ZnCo5O8 in F-43m by RPBE -> hole mass (harmonic mean over directions) 0.847 m_e, largest spin moment on one atom 2.271 μB
Zn2CdSSe2 in Cm by DFT (PBE) -> hole mass (harmonic mean over directions) 0.246 m_e, shear modulus (Hill average) 23.80 GPa, Young's modulus (Hill average) 62.57 GPa, Poisson's ratio (Hill average) 0.315, longitudinal speed of sound in a polycrystal 4.209 km/s
In2SiGeO7 in Imma by r2SCAN meta-GGA -> hole mass (harmonic mean over directions) 4.376 m_e
AlLuO3 in R3c by r2SCAN meta-GGA (remark: doubtful) -> hole mass (harmonic mean over directions) 0.924 m_e
ordered InGa0.5Al0.5O3 in R3 by DFT (PBE) -> hole mass (harmonic mean over directions) 1.678 m_e, energy of mixing from In3AlO6 and Ga3AlO6 in the R3 structure 5.843 meV/atom
MgGeBr6 in R3, freestanding sheet, N = 2 layers by r2SCAN meta-GGA (remark: doubtful) -> hole mass (harmonic mean over directions) 0.996 m_e
ordered In0.5Al0.375Ga0.125P0.75As0.25 in Pm by DFT (PBE) -> hole mass (harmonic mean over directions) 0.160 m_e, energy of mixing from In2Ga2P3As and In2Al2P3As in the R3m structure 0.404 meV/atom
SnScSbTe4 in R3m by vdW-DF2 -> hole mass (harmonic mean over directions) 0.241 m_e
1T-HfS2 in P-3m1, freestanding sheet, 1L by r2SCAN meta-GGA -> hole mass (harmonic mean over directions) 0.266 m_e
rhombohedral SbI3 by r2SCAN+rVV10 -> hole mass (harmonic mean over directions) 1.338 m_e
SnCs4Te4 in P-43m by DFT (PBEsol) -> hole mass (harmonic mean over directions) 4.333 m_e
ordered Mg0.25Cd0.25Zn0.5O in Amm2 by DFT (PBEsol) -> hole mass (harmonic mean over directions) 0.486 m_e
2H-MoTe2 in P63/mmc by vdW-DF-cx -> hole mass (harmonic mean over directions) 1.397 m_e
Janus SnSSe by DFT-LDA -> hole mass (harmonic mean over directions) 0.661 m_e
ScAlO3 in R3c by r2SCAN meta-GGA -> hole mass (harmonic mean over directions) 1.112 m_e
LuYCl6 in C2 by LDA (VWN) -> hole mass (harmonic mean over directions) 1.384 m_e